Simulation summary

Within rev-vdW-DF2, Ge₄S₃Se (space group Pm) is found to have an enthalpy of formation of -0.36 eV per atom. Within DFT (PBE), HfS₄Zr (space group Pc) is found to have a computed energy band gap of 0.94 eV. Within r2SCAN meta-GGA, a (010)-oriented MoNi₂Pt₂Ti surface (space group Cm) (4.1 Å thick) is found to have a computed energy band gap of 0.00 eV. ScIn3N4 (space group Pm-3m) was studied in LAK, where its volume equals 12.7 Å3/atom. Within r²SCAN+D3(BJ), a two-dimensional structure of SSeSn (space group P2₁/m) (1 monolayer) (remark: doubtful: it includes the strain energy of another functional's geometry) is found to have an enthalpy of formation of -0.45 eV per atom. a (11-20)-oriented AlBN₂ surface (space group R3m) (7.2 Å thick) was studied in HSE06@PBE, where its computed energy band gap equals 3.38 eV. Within HSE06 hybrid DFT, F substituting for O (site 3 of 3) in TiSi2O6 (space group C2) (1 in 24) is found to have a computed largest spacing between adjacent energy levels near the Fermi level of 3.100 eV, a computed energy gap between occupied and unoccupied states of 2.647 eV, a total spin magnetic moment of the cell of 1 μ_B and a maximum local spin moment of 0.587 μ_B. A neutral Se vacancy defect in 1T-PtSe₂ (space group P-3m1) (supercell of 27 atoms) was studied in LAK, where its average DOS within approximately ±0.4 eV of the Fermi level equals 0.268 states/eV per atom.